According to PBEsol ΔSCF on r²SCAN+rVV10 geometries, an O atom (in C3H6O; bonded to C, and to Si of the surface; accepting an H bond from O) of reacted acetone (inserted into a surface Si-O bond) on amorphous SiO2 bearing 4.1 OH groups per square nanometer (θ = 0.69 nm⁻²) (remark: its lab check passed, but had no case like this; one small patch, and a learned potential made the glass; the surface is metastable, as it has a lower form; other products may be lower) has an O 1s BE (vs. E_vac of the adsorbate-free surface, one-point calibration to experiment) of 538.46 eV and an O 1s binding energy shift relative to the substrate peak of 0.30 eV.

At the r²SCAN ΔSCF on r²SCAN+rVV10 geometries level, a surface O atom (bonded to 3 Hf; 3.9 Å below the adsorbate-free surface's top heavy atom) beside intact adsorbed Sn(NMe2)4 on amorphous HfO2 with 6.7 OH per nm² (coverage 0.84 per nm²) (remark: its lab check passed, but had no case like this; one small patch, and a learned potential made the glass; at best metastable, as a reacted form is lower; a bond of the surface opens) shows an O 1s BE (vs. E_vac of the adsorbate-free surface, one-point calibration to experiment) of 534.28 eV, an O 1s binding energy shift relative to the substrate peak of -0.07 eV, an O 1s core-level shift excluding final-state screening, relative to the same line of the substrate of -0.12 eV and a relaxation contribution to the O 1s chemical shift with respect to the substrate peak of 0.05 eV.